Computed values

r²SCAN+rVV10 gives rhombohedral CaGeP2S6 [R3, No. 146] a D_calc of 2.65 g/cm3, a decomposition energy (negative if stable) of 66 meV per atom and a cohesive energy of 3.90 eV per atom.

DFT-r2SCAN predicts that HoTl3In4 [P4/mmm] has a D_calc of 9.59 g/cm3 and a total density of states (TDOS) at EF of 0.455 per eV per atom.

DFT-PBEsol predicts that tetragonal SrMgSi3 [I4mm, No. 107] has a D_calc of 3.12 g/cm3 and a total density of states (TDOS) at EF of 0.30 per eV per atom.

DFT-r2SCAN gives hexagonal Nb2BAs [P6_3/mmc, No. 194] a D_calc of 7.57 g/cm3, a decomposition energy (negative if stable) of 22 meV per atom, a cohesive energy of 6.28 eV per atom and a total density of states (TDOS) at EF of 0.29 per eV per atom.